Calculated properties

r2SCAN on HSE06 geometries gives a W atom occupying a Ga lattice site (W_Ga) in GaAs (charge 0, spin 1/2, about D2d symmetry, nucleus: As with 4 Ga at 2.45 to 2.46 Å, 4.71 Å from the atom with the most spin, mean of 8 alike) (remark: the ground state is unsure) a ⁷⁵As nuclear quadrupole coupling constant of -2.67 MHz and a site spin magnetisation (Voronoi-cell integration) of 0.003 electrons.